Computed values

At the DFT-LDA level, rock-salt SrSe in Fm-3m shows a conduction-band effective mass of 0.38 m_0.